First-principles data

methylated a-SiO2 representing SiOCH, with surface densities of 2.8 nm⁻² for Si-CH3 and 1.4 nm⁻² for OH, tricarbonyl(1,3-cyclohexadiene)ruthenium adsorbed on a full inhibitor layer of (dimethylamino)trimethylsilane (bound by SiMe3(NMe2) + H* → SiC3H9* + C2H7N; 0.7 per nm²), cell footprint 1.45 nm² by transition-state theory on rev-vdW-DF2//r2SCAN+rVV10 (remark: not checked against measurements; one patch of a glass that a learned potential made; the slab may have a lower form; with estimated vibrations) => log10 of the molecular desorption rate constant in s⁻¹ at 150 °C 12.5